HgHf (P4/nmm); optB86b-vdW; density: 14.82 g/cm³; energy above competing phases: 23 meV/atom; states at Fermi level: 0.79 per eV per atom
V2NbC(010) surface (Cmcm); r2SCAN; surface energy: 2.83 J/m2
MnO2 (I4/m), (130) surface; r2SCAN+U; surface energy: 1.12 J/m2
Cr2VC2 (Cmc21); PBEsol; density: 6.65 g/cm³; energy above competing phases: 39 meV/atom; states at Fermi level: 0.80 per eV per atom